First-principles data

orthorhombic Sr2YO3 (Immm); r2SCAN+rVV10; density: 5.55 g cm⁻³; E_compound − E_competing phases: 131 meV per atom; E_coh: 5.83 eV atom⁻¹; electronic DOS g(EF): 0.22 per eV per atom
tetragonal ZnBeTe2 (I-42d); r2SCAN+rVV10; density: 5.46 g cm⁻³; E_compound − E_competing phases: 6 meV per atom; E_coh: 3.14 eV atom⁻¹
monoclinic CuCd2GaS4 (Cm); r²SCAN; density: 4.62 g cm⁻³; E_compound − E_competing phases: 74 meV per atom; E_coh: 3.27 eV atom⁻¹
monoclinic YSbO4 (P2/c); r²SCAN; density: 6.02 g cm⁻³; E_compound − E_competing phases: 26 meV per atom; E_coh: 5.61 eV atom⁻¹
monoclinic Bi2SbAsO8 (P21); r2SCAN+rVV10; density: 8.35 g cm⁻³; E_compound − E_competing phases: 80 meV per atom; E_coh: 4.28 eV atom⁻¹
monoclinic Al2TiSn3Ta2O16 (P2); r²SCAN; density: 6.89 g cm⁻³; E_compound − E_competing phases: 52 meV per atom; E_coh: 6.13 eV atom⁻¹
orthorhombic bismuth(III) selenide (Fddd); r2SCAN+rVV10; density: 7.08 g cm⁻³; E_coh: 3.05 eV atom⁻¹ [expt.: Bi2Se3 (R-3m): density = 7.51 g/cm³ (298 K), cohesive energy = 2.62 eV per atom (heats of formation)]
monoclinic Ga19P7Se13 (Cm); r2SCAN+rVV10; density: 4.76 g cm⁻³; E_compound − E_competing phases: 25 meV per atom; E_coh: 3.61 eV atom⁻¹
tetragonal Zn3SiAs2Se2 (P-4m2); r2SCAN+rVV10; density: 5.06 g cm⁻³; E_compound − E_competing phases: 29 meV per atom; E_coh: 3.19 eV atom⁻¹
monoclinic ordered Hf0.5Zr0.5O2 (P21); r²SCAN; density: 8.20 g cm⁻³; E_compound − E_competing phases: 19 meV per atom; E_coh: 7.66 eV atom⁻¹
trigonal BeZrN2 (P3m1); r²SCAN; density: 5.00 g cm⁻³; E_compound − E_competing phases: 186 meV per atom; E_coh: 6.13 eV atom⁻¹
monoclinic BiSbS4 (C2/m); r2SCAN+rVV10; density: 5.29 g cm⁻³; E_compound − E_competing phases: 17 meV per atom; E_coh: 3.25 eV atom⁻¹
cubic Y3Ag3Sb4 (I-43d); r2SCAN+rVV10; density: 7.41 g cm⁻³; E_compound − E_competing phases: 121 meV per atom; E_coh: 4.10 eV atom⁻¹
Rb3BaYZrSb4 (P1); r²SCAN; density: 4.02 g cm⁻³; E_compound − E_competing phases: 55 meV per atom; E_coh: 3.28 eV atom⁻¹
trigonal Hf2O (P-3m1); r²SCAN; density: 13.49 g cm⁻³; E_coh: 7.04 eV atom⁻¹; electronic DOS g(EF): 0.214 per eV per atom
orthorhombic YTaIr2Sb2 (Pmm2); r²SCAN; density: 11.54 g cm⁻³; E_coh: 6.06 eV atom⁻¹
hexagonal Ba3CdTe5 (P63/m); r2SCAN+rVV10; density: 5.99 g cm⁻³; E_compound − E_competing phases: 52 meV per atom; E_coh: 3.76 eV atom⁻¹
cubic NaPaRu8P24 (Pm-3); r²SCAN; density: 5.76 g cm⁻³; E_coh: 4.74 eV atom⁻¹; electronic DOS g(EF): 0.073 per eV per atom
AgMg2AlTe4 (I-4); r2SCAN+rVV10; density: 4.53 g cm⁻³; E_compound − E_competing phases: 13 meV per atom; E_coh: 3.27 eV atom⁻¹
rhombohedral LaIr4Sn3Sb9 (R3); r2SCAN+rVV10; density: 9.65 g cm⁻³; E_compound − E_competing phases: -18 meV per atom; E_coh: 4.64 eV atom⁻¹
ScPt2In2 (P63/mmc); r²SCAN; density: 10.32 g cm⁻³; E_compound − E_competing phases: 93 meV per atom; E_coh: 4.84 eV atom⁻¹; electronic DOS g(EF): 0.75 per eV per atom
LiZnVO4 (R-3); r2SCAN+U; density: 3.42 g cm⁻³ [expt.: LiZnVO4 (spinel, Fd-3m): density = 4.34 g/cm³ (high-pressure spinel form, X-ray density)]
hexagonal SrBeGe (P63/mmc); GGA-PBEsol; density: 4.39 g cm⁻³; electronic DOS g(EF): 0.28 per eV per atom
hexagonal ScHfB4 (P6/mmm); r²SCAN; density: 7.41 g cm⁻³; E_compound − E_competing phases: 5 meV per atom; E_coh: 6.86 eV atom⁻¹; electronic DOS g(EF): 0.21 per eV per atom